crystal & space group & theory & remark & result \\
\hline
Ba3AuI5 & Pnma & r²SCAN+rVV10 & - & ρ$_{calc}$ 5.80 g/cm^3; atomization energy per atom 3.80 eV per atom \\
AgTmSe$_{2}$ & P-42$_{1}$m & DFT-r2SCAN & 4f levels left out & theoretical bandgap 1.40 eV \\
Sn$_{2}$Ti$_{6}$C & Fm-3m & DFT-r2SCAN & - & enthalpy of formation -0.52 eV per atom \\
GaB$_{3}$As$_{4}$ & I-42m & HSE06 with spin-orbit coupling & - & theoretical bandgap 1.37 eV \\